DFT results

Nb2VC3 (space group P-3m1) by PBEsol+DMFT => theoretical bandgap 0.00 eV
tetragonal NiGe (nickel germanide) (space group P4/nmm) by PBEsol+DMFT => highest long-lived on-site d-electron moment in the paramagnetic (PM) phase 0.037 μ_B, instantaneous d-shell moment (maximum over sites) 0.978 μ_B, quasiparticle mass enhancement 1/Z 1.163
orthorhombic KTaO3 (KTO) (space group Cmmm) by PBEsol => lowest optical-branch frequency at the BZ center (negative for an imaginary mode) 55.19 cm^-1
cubic ZrMoV4 (space group F-43m) by r2SCAN (remark: doubtful) => λ_e-ph 0.897, 300 K electron mean free path 1.279 nm
BaPtSnSi2 (space group I4mm) by HSE06 => electronic density of states near the Fermi level (within about 0.4 eV) 0.287 states/eV per atom, highest Gamma-point phonon wavenumber of the calculated cell 298.2 cm^-1, formation energy referenced to the I4mm phases of BaPtSn3 and BaPtSi3 48.82 meV/atom
trigonal ScAl5N6 (space group P3m1) by r2SCAN => volume 11.0 Å³ per atom
triclinic CsKSb2SSe3 (space group P1), -2.25% biaxial strain parallel to (001), zero out-of-plane strain by CAM-B3LYP => theoretical E_g (direct) 4.845 eV
tetragonal MgY2Cu (space group P4/mmm) by LDA => electronic density of states near the Fermi level (within about 0.2 eV) 1.077 states/eV per atom, average v_F 2.688 10⁵ m/s
tetragonal MoPd3 (space group I4/mmm) by r2SCAN => bulk elastic modulus 231 GPa
MnAg2 (space group P4/nmm), on the lattice of TiAg2 by SevenNet-l3i5 (machine-learned potential) (remark: without LO-TO splitting) => highest optical phonon frequency at Γ 253 cm^-1
Hf2Mo2CN3 (space group P4/mmm) by HSE06 => theoretical bandgap 0.00 eV
monoclinic HfSe3 (hafnium triselenide) (space group P21/m), (001) in-plane biaxial strain of -1% by rVV10 => volume 24.1 Å³ per atom
monoclinic BaSr2CaSe4 (space group P2/m) by HSE06 => theoretical E_g (direct) 2.942 eV
monoclinic CdZn3Se3Te (space group Cm), -3% strain applied along the [001] axis by r2SCAN => volume 25.3 Å³ per atom
CsAgO2 (space group C2/c), on the lattice of RbAgO2 by r2SCAN+D3(BJ) => theoretical E_g (direct) 1.707 eV
orthorhombic BaSb2O6 (barium antimonate) (space group Pbam) by r2SCAN (remark: without LO-TO splitting) => highest optical phonon frequency at Γ 766 cm^-1